Simulation summary

Formula  Symmetry  Functional  Result
Fr2TlYBr6  Fm-3m  r2SCAN+rVV10  Tl 6s electron count per atom (filled states) 1.9; centre of gravity of the occupied Tl 6s states with respect to the top of the valence band -3.19 eV; Tl 6p electron count per atom (filled states) 0.9; Y 4d electron count per atom (filled states) 1.7; Br 4p electron count per atom (filled states) 5.5; centre of gravity of the occupied Br 4p states with respect to the top of the valence band -1.75 eV
tetragonal Sc₂TiAlO  P4/mmm  r2SCAN  E_f -1.5 eV/atom
SrNi2P4  Fddd  r2SCAN  interband imaginary permittivity ε″ at 0.5 eV 37; interband imaginary permittivity ε″ at 0.75 eV 23; interband imaginary permittivity ε″ at 1 eV 19; interband imaginary permittivity ε″ at 1.25 eV 14; interband imaginary permittivity ε″ at 1.5 eV 12; interband imaginary permittivity ε″ at 2 eV 12
tetragonal Ag₄Zn₁₅Al  P4/mmm  r2SCAN  small-sphere absorption in water over the 400–700 nm range 8.6 μm²/μm³; small-sphere absorption in water over the 700–1350 nm range 1.1 μm²/μm³